{"compound": "Ca₂Al₄SeS₇", "space_group": "#6", "method": "PBEsol", "formation energy [eV/atom]": -1.4}
{"compound": "Ba₃CaSbTe₂Cl", "space_group": "#71", "method": "HSE06", "formation energy [eV/atom]": -1.8}
{"compound": "ZnPbBiSb", "space_group": "#9", "method": "PET-MAD-S 1.6 (machine-learned potential)", "formation energy [eV/atom]": 0.0}
{"compound": "Ta₄Mo", "space_group": "#12", "method": "PET-OMAD-S (machine-learned potential)", "formation energy [eV/atom]": -0.1}
{"compound": "In5AlP4As2", "space_group": "P3m1", "method": "r2SCAN", "formation energy [eV/atom]": -0.4}
{"compound": "HfNi₂P₂", "space_group": "#139", "method": "SCAN", "remark": "doubtful: it includes the strain energy of another functional's geometry", "formation energy [eV/atom]": -0.8}
{"compound": "ZrTa₃Ge₂", "space_group": "#107", "method": "HSE06", "remark": "doubtful: it includes the strain energy of another functional's geometry", "formation energy [eV/atom]": -0.6}
{"compound": "TaRhPtPd", "space_group": "#119", "method": "PBEsol", "formation energy [eV/atom]": -0.6}